1. CaNi2Ga (P63/mmc), neutral Ni-on-Ga antisite, 32-atom cell, from the pure elements: WC (remark: doubtful: it includes the strain energy of another functional's geometry) E_f 1.25 eV
2. Sn4BiTe5 (I4/m): DFT-HSE06 N(E) within ~0.2 eV of EF 0.399 states/eV per atom